DFT results

Crystal	Space group	Case	Theory	Remark	Result
Nb4Fe5Al3	R-3m, no. 166	-	r2SCAN	-	crystal density 7.10 g/cm^3; cohesive energy 5.22 eV atom⁻¹; total DOS at the Fermi energy 0.825 per eV per atom
YScO3	Ibca	-	r2SCAN	-	net spin moment 0.00 μ_B/atom
Ca12Mg6Sb4As2S9	C2/m	-	HSE06	-	calculated band gap 1.69 eV
IrOs2O6(211) surface	Pbcn, no. 60	-	r2SCAN	-	workfunction 5.62 eV
BiZr4Te3	Pmmn	-	r2SCAN+rVV10	-	crystal density 7.72 g/cm^3; ΔE vs. competing phases 31 meV/atom; cohesive energy 5.15 eV atom⁻¹; total DOS at the Fermi energy 0.59 per eV per atom
NiPt7	P-43m, no. 215	-	r2SCAN	the magnetic order is undecided	net spin moment 0.28 μ_B/atom
K2BaGe4B14N14(001) surface	P1, no. 1	-	r2SCAN	-	surface energy 0.04 J/m2
brannerite-type magnesium metavanadate	-	-	r2SCAN	-	crystal density 3.65 g/cm^3; ΔE vs. competing phases 13 meV/atom; cohesive energy 5.78 eV atom⁻¹
PbLu15Bi15PdO48	R3, no. 146	-	r2SCANh	-	net spin moment 0.00 μ_B/atom
CaYAlTiO6	Pc, no. 7	-	DD-r2SCANH with spin-orbit coupling	-	calculated band gap 5.80 eV
Ba10As2Se7	P21/c, no. 14	-	r2SCAN	-	formation enthalpy -2.10 eV atom⁻¹
Sr15PdSn8O32	Pm	(001) surface	r2SCAN	-	surface energy 0.82 J/m2
Li2Ca11Mg21Ga2O36(10-11) surface	P3m1, no. 156	-	r2SCAN	may be polar	surface energy 2.06 J/m2
Ba2La2Bi3	R-3m, no. 166	-	r2SCAN+rVV10	-	shear elastic modulus 12 GPa; E 30 GPa
Ni3BeAlSi5	P3m1, no. 156	-	r2SCAN	-	formation enthalpy -0.24 eV atom⁻¹
hexagonal gadolinium(III) oxide	-	face: (0 0 1)	r2SCAN+rVV10, with faces that a learned potential relaxed and DFT didn't	-	E_f (5 nm NP, from slabs relaxed by MLIP, not DFT) -3.637 eV atom⁻¹